When CsIr2As2 (space group I4/mmm) is calculated with r2SCAN, the shear modulus is 41 GPa and the tensile modulus is 99 GPa.

We ran r²SCAN+rVV10 on CdZn2(CN2)3 (space group F222, No. 22) and found that its pressure dependence of the mean index of refraction d⟨n⟩/dP is 7.62 10⁻³ per GPa, its largest longitudinal-mode acousto-optic figure of merit is 4.14 10⁻¹⁵ s³/kg and its maximum Brillouin figure of merit n⁷p²/(ρv) is 226.6 10⁻⁹ m² s/kg.

We ran r²SCAN+rVV10 on the (001) surface of LaSc2Te4 (space group Cmcm) and found that its γ_surf is 0.6 J/m².

When Ag2ZnSiTe4 (space group I-4) is calculated with HSE06, the calculated minimum direct band gap is 1.53 eV.

We ran r2SCAN on ordered Sc2Hf0.5Ti0.5N3 (space group C2/m, No. 12) and found that its formation energy is -2.1 eV atom⁻¹.

We ran r2SCAN on Ac4AsS3 (space group R-3m, No. 166) and found that its formation energy is -2.2 eV atom⁻¹.

When ScInO (space group R-3m, No. 166) is calculated with r²SCAN, from the optical spectrum, the free-carrier plasma energy is 4.59 eV.

We ran r²SCAN+U on ordered Cu3Sn0.5Si0.5Ta3O11 (space group R-3, No. 148) and found that its net magnetization is 0.0 μB/atom.

When the ordered Hf0.5Zr0.5Os(110) surface (space group Fm-3m, No. 225) is calculated with r2SCAN, the work function is 4.4 eV.

We ran rev-vdW-DF2 on TlPb2As2 (space group R-3m, No. 166) and found that its formation energy is 0.1 eV atom⁻¹.

When stibnite Sb2S3 (space group Pnma, No. 62) is calculated with perturbation theory (r²SCAN), the high-frequency dielectric constant ε∞ used in the AMSET calculation is 11.2.

We ran r²SCAN, of the electrons alone, at long wavelengths on BaTa2O6 (space group Fm-3m, No. 225) and found that its birefringence Δn is 0.006 and its real part of the refractive index is 2.243.

When Zn2SiSe4 (space group I-42m, No. 121) is calculated with r²SCAN+rVV10, the V/N is 23 Å^3/atom.

When FePt2SbO8 (space group Cmmm, No. 65) is calculated with r²SCAN+U, the formation energy is -1.2 eV atom⁻¹.

We ran HSE06 on ZnInAl2As3Se (space group Pm, No. 6) and found that its formation energy is -0.6 eV atom⁻¹.

When Y5SiTe5 (space group C2/m, No. 12) is calculated with r²SCAN+rVV10, the shear modulus is 35 GPa and the tensile modulus is 87 GPa.